DFT results

formula; symmetry; method; result
Y2CuGe4O12; P-1, #2; r2SCAN+U; "nearest neighbours (Ge–O) 1.73 Å; nearest neighbours (Cu–O) 1.96 Å; nearest neighbours (Y–O) 2.25 Å"
Ca10V6O25; P-3; r²SCAN; "nearest neighbours (V–O) 1.69 Å; nearest neighbours (Ca–O) 2.28 Å"
Ti6Nb3Au; P21/m, #11; r²SCAN; "nearest neighbours (Ti–Au) 2.74 Å; nearest neighbours (Ti–Nb) 2.74 Å; nearest neighbours (Ti–Ti) 2.82 Å"
BaAu; Pnma, #62; r²SCAN; "nearest neighbours (Au–Au) 3.13 Å; nearest neighbours (Ba–Au) 3.41 Å"
Ba6MgIn5; Cmmm, #65; r²SCAN; "nearest neighbours (Ba–In) 3.66 Å; nearest neighbours (Ba–Mg) 3.74 Å"
HfRhIrCu; Pmmm, #47; r²SCAN; "nearest neighbours (Hf–Rh) 2.71 Å; nearest neighbours (Ir–Cu) 2.71 Å"
Sr2Pd3In; R-3m, #166; r²SCAN; "nearest neighbours (Pd–In) 2.77 Å; nearest neighbours (Sr–Pd) 3.20 Å"
Rh5ZnGa4; P4/mmm; r²SCAN; "nearest neighbours (Rh–Ga) 2.54 Å; nearest neighbours (Rh–Zn) 2.62 Å"
Sr2MnGaTe5; Cmc21, #36; r2SCAN+rVV10; "nearest neighbours (Ga–Te) 2.57 Å; nearest neighbours (Mn–Te) 2.75 Å; nearest neighbours (Sr–Te) 3.23 Å"
CdCoF6; R-3, #148; r2SCAN+U; "nearest neighbours (Co–F) 1.79 Å; nearest neighbours (Cd–F) 2.23 Å"
YSc4Mg5; P4/mmm, #123; r²SCAN; "nearest neighbours (Sc–Mg) 3.12 Å; nearest neighbours (Y–Mg) 3.30 Å"
Pt3Bi2Sb2; P21/c, #14; r²SCAN; "nearest neighbours (Pt–Sb) 2.60 Å; nearest neighbours (Pt–Bi) 2.81 Å"